Computed values

[PBEsol] rocksalt tantalum(IV) carbide [Fm-3m]: electronic density of states near the Fermi level (within about 0.2 eV) = 0.311 states/eV per atom, ⟨vF⟩ = 9.661 10⁵ m/s, Hill shear modulus = 230.9 GPa, Hill-averaged Young's modulus = 566.9 GPa, elastic stiffness coefficient c11 = 780.8 GPa, elastic stiffness coefficient c12 = 129.8 GPa [lab value: shear modulus = 220 GPa (B1, 300 K), Young's modulus = 560 GPa, C11 = 595 GPa (B1, single crystal, ultrasonics), C12 = 150 GPa (B1, single crystal, neutron data)]
[MACE-MPA-0 (machine-learned potential)] Ga2PAs [Pmn21], -1% biaxial strain in the (001) plane: ΔE vs. the undeformed cell = 1.605 meV atom⁻¹, mean in-plane normal stress in the tension-positive convention = -1.166 GPa
[PBE] InAlPAs [Pmm2], biaxial ε∥ = -1.2%, (001) plane: d_max from P to its first coordination shell = 2.569 angstrom, strain perpendicular to the (001) plane = 1.215 %
[SevenNet-l3i5 (machine-learned potential)] HfTiN₂F₂ [P-4m2]: cell volume per atom = 11.0 A^3/atom
[PET-OMAD-S (machine-learned potential)] InLiO [P4/mmm], biaxial ε∥ = +3%, (110) plane: lowest zone-center optical phonon frequency (negative if imaginary) = 135.5 cm^-1
[PET-OMat-S (machine-learned potential)] Pd₂TeSeS₂, sheet, isotropic in-plane strain of +1%: ΔE vs. the undeformed cell = 1.902 meV atom⁻¹, mean normal membrane stress (tension positive) = 0.547 N/m
[PET-OMat-S (machine-learned potential)] CdCrF₄ [I4/mcm]: Hill shear modulus = 31.70 GPa, Hill-averaged Young's modulus = 84.50 GPa, elastic stiffness coefficient c11 = 118.8 GPa, elastic stiffness coefficient c12 = 63.18 GPa, elastic stiffness coefficient c13 = 59.91 GPa, elastic stiffness coefficient c33 = 160.3 GPa
[PBEsol] ordered Mg₀.₄Zn₀.₆O [R3m], at a pressure of 3 GPa: cell volume per atom = 11.6 A^3/atom